Calculated properties

When an O atom (neighbours Ga at 1.92 Å (which has 4 O), Ga at 1.94 Å (4 O), Zn at 2.01 Å (3 O), Zn at 2.07 Å (4 O); 3.51 Å from the defect) at an O vacancy holding one H (charge +1; as H on metal; the missing O was bonded to 1 Ga and 3 Zn; nearest metals Zn at 1.9 Å, Zn at 1.9 Å, Ga at 2.4 Å, Zn at 3.0 Å and Ga at 3.4 Å) in amorphous 1:3:2 indium-gallium-zinc oxide is calculated with LAK on r²SCAN geometries (remark: such values missed their lab check; a learned potential made the glass), the nuclear quadrupole coupling constant C_Q of ¹⁷O is 2.46 MHz and the quadrupole asymmetry parameter η is 0.73. When an O atom (bonded to 4 Ga at 1.86 to 2.21 Å) in non-crystalline In-Ga oxide of metal composition In:Ga = 1:2 (defect-free, quenched sample 8) is calculated with HSE06 on r²SCAN geometries (remark: such values missed their lab check; a learned potential made the glass), the nuclear quadrupole coupling constant C_Q of ¹⁷O is 2.78 MHz. When an O atom (bonded to 3 In and 1 Ga; 2.96 Å from the defect) at an O vacancy holding two H (charge +2; as one H on metal and a hydroxyl; the missing O was bonded to 3 In and 1 Ga; nearest metals In at 2.1 Å, In at 2.2 Å, Ga at 2.4 Å, In at 2.4 Å and Ga at 3.7 Å) in amorphous 3:2:1 indium-gallium-zinc oxide is calculated with LAK on r²SCAN geometries (remark: such values missed their lab check; a learned potential made the glass), the nuclear quadrupole coupling constant C_Q of ¹⁷O is -1.21 MHz. When an O atom (bonded to 1 In and 2 Zn at 1.87 to 2.03 Å) in amorphous In-Zn oxide (In:Zn = 5:1) (defect-free, quenched sample 6) is calculated with HSE06 on r²SCAN geometries (remark: such values missed their lab check; a learned potential made the glass), the nuclear quadrupole coupling constant C_Q of ¹⁷O is 4.30 MHz. We ran LAK on r²SCAN geometries on an O atom (bonded to 4 Zn; 2.89 Å from the defect) at an O vacancy holding two H (charge +2; as one H on metal and a hydroxyl; the missing O was bonded to 1 Ga and 3 Zn; nearest metals Zn at 1.7 Å, Zn at 2.0 Å, Zn at 2.9 Å, Ga at 3.0 Å and Zn at 3.1 Å) in non-crystalline Ga-Zn oxide of metal composition Ga:Zn = 1:2 (remark: such values missed their lab check; a learned potential made the glass; includes a lasting rearrangement of the glass) and found that its nuclear quadrupole coupling constant C_Q of ¹⁷O is 2.03 MHz. When an O atom (bonded to 1 Ga and 2 Zn; 3.14 Å from the defect) at an O vacancy holding one H (charge -1; as H on metal; the missing O was bonded to 4 Zn; nearest metals Zn at 1.9 Å, Zn at 2.0 Å, Zn at 2.1 Å, Zn at 2.2 Å and Zn at 3.4 Å) in amorphous Ga-Zn oxide (Ga:Zn = 1:5) is calculated with r²SCAN (remark: such values missed their lab check; a learned potential made the glass; it may ionize in a larger cell; metals trap two of the electrons, and in HSE06 such forms are almost never as stable as charge +1), the nuclear quadrupole coupling constant C_Q of ¹⁷O is 3.55 MHz and the quadrupole asymmetry parameter η is 0.41. We ran HSE06 on r²SCAN geometries on an O atom (bonded to 1 In and 2 Ga; 2.35 Å from the defect) at interstitial H (charge -1; as a hydroxyl; nearest metals Zn at 2.7 Å, In at 2.7 Å, In at 3.1 Å, Zn at 3.2 Å and Ga at 3.3 Å) in amorphous 1:4:1 indium-gallium-zinc oxide (remark: such values missed their lab check; a learned potential made the glass; metals trap two of the electrons, and in HSE06 such forms are almost never as stable as charge +1) and found that its nuclear quadrupole coupling constant C_Q of ¹⁷O is 4.87 MHz. When an O atom (bonded to 1 In and 2 Ga; 2.58 Å from the defect) at an O vacancy holding two H (charge 0; as two H on metals; the missing O was bonded to 2 In, 1 Ga and 1 Zn; nearest metals In at 2.0 Å, Ga at 2.3 Å, Zn at 2.6 Å, In at 2.6 Å and Zn at 3.5 Å) in underdense amorphous InGaZnO4 of density 4.75 g/cm³ is calculated with r²SCAN (remark: such values missed their lab check; a learned potential made the glass; includes a lasting rearrangement of the glass), the nuclear quadrupole coupling constant C_Q of ¹⁷O is -5.55 MHz and the quadrupole asymmetry parameter η is 0.74. We ran r²SCAN on an O atom (bonded to 2 Ga and 1 Zn; to 3 Ga and 1 Zn without the defect; 2.90 Å from the defect) at an O vacancy (charge +2; the missing O was bonded to 3 Ga; nearest metals Ga at 2.7 Å, Ga at 2.7 Å, Ga at 3.3 Å, Zn at 3.3 Å and Ga at 3.3 Å) in non-crystalline Ga-Zn oxide of metal composition Ga:Zn = 2:1 (remark: such values missed their lab check; a learned potential made the glass) and found that its nuclear quadrupole coupling constant C_Q of ¹⁷O is -4.23 MHz and its quadrupole asymmetry parameter η is 0.60. We ran HSE06 on r²SCAN geometries on an O atom (bonded to 4 In; 3.85 Å from the defect) at an O vacancy holding one H (charge -1; as H on metal; the missing O was bonded to 2 In and 2 Zn; nearest metals Zn at 1.8 Å, In at 1.9 Å, In at 1.9 Å, Zn at 2.5 Å and Zn at 3.1 Å) in amorphous 5:1:6 indium-gallium-zinc oxide (remark: such values missed their lab check; a learned potential made the glass; the structure isn't a minimum in HSE06; metals trap two of the electrons, and in HSE06 such forms are almost never as stable as charge +1) and found that its nuclear quadrupole coupling constant C_Q of ¹⁷O is -1.94 MHz. We ran HSE06 on r²SCAN geometries on an O atom (bonded to 2 In and 2 Zn at 1.93 to 2.19 Å) in non-crystalline In-Zn oxide of metal composition In:Zn = 2:1 (defect-free, quenched sample 5) (remark: such values missed their lab check; a learned potential made the glass) and found that its nuclear quadrupole coupling constant C_Q of ¹⁷O is -1.92 MHz. We ran r²SCAN on an O atom (bonded to 1 In, 2 Ga and 1 Zn; 3.67 Å from the defect) at interstitial H (charge -1; as H on metal; nearest metals Ga at 1.9 Å, Ga at 2.0 Å, In at 2.0 Å, Zn at 2.6 Å and In at 3.3 Å) in amorphous 2:3:1 indium-gallium-zinc oxide (remark: such values missed their lab check; a learned potential made the glass; usually not the lowest form at this charge) and found that its nuclear quadrupole coupling constant C_Q of ¹⁷O is 3.99 MHz and its quadrupole asymmetry parameter η is 0.60.